DFT results

La3Cu2Sn2 (Immm), (011) surface, ending in half a plane of La over Cu
functional: DFT-r2SCAN
work function: 2.81 eV

Ca4Ni4Ge3 (Cmcm), (100) surface, ending in Ca4Ni4Ge3 over Ca4Ni4Ge3
functional: DFT-r2SCAN
work function: 3.32 eV